[LDA] 1L-SnTe in the SnS-type phase, at -4% biaxial strain, in a form that is relaxed from a start with the two planes slid opposite ways, and the metals close together between the chalcogens, on the polar form's lattice (remark: not checked against measurements; it has no polar well): energy relative to the polar form = 107.78 meV per 4-atom cell
[r2SCAN] an SnS-type monolayer of SnS, at +2% strain along the zigzag axis with the other axis held, in a form that is relaxed from a start with the two planes slid opposite ways, and the metals close together between the chalcogens, on the polar form's lattice (remark: not checked against measurements): energy relative to the polar form = 313.36 meV per 4-atom cell
[HSE06 on r2SCAN+rVV10 geometries] an SnS-type monolayer of Si2STe (Si and S above, Si and Te below), in a form with no polar shift, on the polar form's lattice (remark: not checked against measurements): energy relative to the polar form = 804.30 meV per 4-atom cell
[r2SCAN+rVV10] 1L SnSiSSe (SnS-type, top Si/Se, bottom Sn/S), in a form with no polar shift, on its own relaxed lattice (remark: not checked against measurements; the gap closes away from the polar form, so it's sensitive to the k-mesh): energy relative to the polar form = 178.56 meV per 4-atom cell
[PBEsol] 1L PbSnSSe (SnS-type, top Sn/S, bottom Pb/Se), in a form with the polar displacement turned along the zigzag axis, on the polar form's lattice (remark: not checked against measurements): energy relative to the polar form = 18.78 meV per 4-atom cell
[PBEsol] monolayer of SnS-type Ge2SSe whose upper sublayer holds Ge and S and whose lower sublayer holds Ge and Se, in a form that is relaxed from a start with the two planes slid opposite ways, and the metals close together between the chalcogens, on the polar form's lattice (remark: not checked against measurements): energy relative to the polar form = 68.74 meV per 4-atom cell
[LDA] 1L-PbSe in the SnS-type phase, in a form with no polar shift, on the polar form's lattice (remark: not checked against measurements; it has no polar well): energy relative to the polar form = 0.00 meV per 4-atom cell
[r2SCAN+rVV10] 1L-SiSe in the SnS-type phase, in a form with no polar shift, on the polar form's lattice (remark: not checked against measurements; the gap closes away from the polar form, so it's sensitive to the k-mesh; the gap closes, so it's sensitive to the k-mesh): energy relative to the polar form = 1114.29 meV per 4-atom cell